Calculated properties

In3GaSe4 (space group Pm), two-dimensional (2D) nanosheet, 2 monolayers
functional: LDA
remark: doubtful
reciprocal of the direction-averaged inverse hole effective mass: 2.204 m_e

MgP2 (space group Pna21)
functional: r2SCAN
reciprocal of the direction-averaged inverse hole effective mass: 0.850 m_e
G_H: 25.18 GPa
E_VRH: 66.22 GPa
ν_VRH: 0.315
polycrystalline longitudinal sound velocity: 6.699 km/s
v_t (polycrystal): 3.481 km/s

CsCuCdSe2 (space group Cmme)
functional: PBEsol
reciprocal of the direction-averaged inverse hole effective mass: 0.992 m_e
G_H: 9.36 GPa
E_VRH: 24.35 GPa
ν_VRH: 0.301
polycrystalline longitudinal sound velocity: 2.459 km/s
v_t (polycrystal): 1.311 km/s

SnZrO3 (space group R-3), two-dimensional (2D) nanosheet, 3 monolayers
functional: r2SCAN
reciprocal of the direction-averaged inverse hole effective mass: 0.598 m_e

In3GaP2Sb2 (space group Amm2)
functional: HSE06
remark: doubtful: the gap is so narrow that the bands may be inverted
reciprocal of the direction-averaged inverse hole effective mass: 0.079 m_e

Sn4PtS8Se2 (space group Cm)
functional: rVV10
reciprocal of the direction-averaged inverse hole effective mass: 0.397 m_e
G_H: 20.79 GPa
E_VRH: 52.48 GPa
ν_VRH: 0.262

1T-hafnium disulphide (space group P-3m1), two-dimensional (2D) nanosheet, 2 monolayers
functional: LDA
reciprocal of the direction-averaged inverse hole effective mass: 0.241 m_e

KSnFBr2 (space group P2_1/m), two-dimensional (2D) nanosheet, 2 monolayers
functional: r2SCAN+D3(BJ)
reciprocal of the direction-averaged inverse hole effective mass: 0.919 m_e

PoHgSe2 (space group C2/m)
functional: r2SCAN+D3(BJ)
reciprocal of the direction-averaged inverse hole effective mass: 0.549 m_e

Cs2K2Zn4Sb3P (space group Cm)
functional: r2SCAN
reciprocal of the direction-averaged inverse hole effective mass: 0.148 m_e
formation energy referenced to the P-3m1 phases of CsKZn2Sb2 and CsKZn2P2: 26.38 meV/atom

Au4GeO4 (space group P4_2/n)
functional: TASK
reciprocal of the direction-averaged inverse hole effective mass: 1.395 m_e

Sn2Mo2S5Se3 (space group Cm)
functional: r2SCAN+D3(BJ)
remark: doubtful
reciprocal of the direction-averaged inverse hole effective mass: 1.013 m_e

MgCd3S2Te2 (space group Cm)
functional: PBEsol
remark: doubtful
reciprocal of the direction-averaged inverse hole effective mass: 0.244 m_e

GaAlBAs3 (space group Imm2)
functional: r2SCAN
reciprocal of the direction-averaged inverse hole effective mass: 0.199 m_e

K2CdGeSe4 (space group I-4)
functional: PBEsol
reciprocal of the direction-averaged inverse hole effective mass: 0.612 m_e

AgC4N3 (space group Ima2), sheet, 1 layer
functional: r2SCAN+D4
reciprocal of the direction-averaged inverse hole effective mass: 1.163 m_e

PbCd3Se2TeS (space group Fmm2)
functional: WC
reciprocal of the direction-averaged inverse hole effective mass: 1.678 m_e

La2C2N4ClF (space group Pm)
functional: AM05
reciprocal of the direction-averaged inverse hole effective mass: 3.572 m_e

RbLiSnBr3Cl3 (space group P1)
functional: PBEsol
remark: doubtful
reciprocal of the direction-averaged inverse hole effective mass: 2.833 m_e

CsAsH (space group C2/m)
functional: MS0
reciprocal of the direction-averaged inverse hole effective mass: 0.650 m_e

Bi4MoWO12 (space group C2)
functional: r2SCAN
reciprocal of the direction-averaged inverse hole effective mass: 3.144 m_e
formation energy referenced to the Aea2 phases of Bi2WO6 and Bi2MoO6: 1.865 meV/atom

CdZnSiGeAs4 (space group I-4)
functional: r2SCAN
reciprocal of the direction-averaged inverse hole effective mass: 0.143 m_e
G_H: 38.31 GPa
E_VRH: 96.84 GPa
c11: 105.3 GPa
c12: 49.02 GPa
c13: 52.10 GPa

Al5PAsSb3 (space group Imm2)
functional: PBEsol
reciprocal of the direction-averaged inverse hole effective mass: 0.216 m_e
G_H: 32.77 GPa
E_VRH: 83.65 GPa
ν_VRH: 0.276
empirically predicted hardness H_V: 4.949 GPa

SnGeZrF8 (space group Cm)
functional: r2SCAN+rVV10
reciprocal of the direction-averaged inverse hole effective mass: 1.433 m_e